- La4GeN3 (P21/m), (101) surface: DFT-r2SCAN (remark: on (101), with the saddle 0.25 eV below the gas) r2SCAN E_act for surface dissociation of NH₃ (gas-phase initial state) 0.00 eV
- HfSiO (P4/nmm), (101) surface: DFT-r2SCAN (remark: on (101), with the saddle 0.24 eV below the gas) r2SCAN E_act for surface dissociation of NH₃ (gas-phase initial state) 0.00 eV
- La₅NSe₄ (P1̄), (1̄21) surface: DFT-r2SCAN (remark: on (−121), with the saddle 0.33 eV below the gas) r2SCAN E_act for surface dissociation of NH₃ (gas-phase initial state) 0.00 eV
- AlFe₃Si₅ (Cmm2), (131) surface: DFT-r2SCAN (remark: on the Si side of (131), next to Si) r2SCAN E_act for surface dissociation of NH₃ (gas-phase initial state) 0.08 eV, r2SCAN activation energy for dissociation of adsorbed NH₃ 0.94 eV, r2SCAN transition-state energy for NH₃ dissociation 0.08 eV, E_ads(dissociated NH₃, adjacent fragments, r2SCAN) -0.96 eV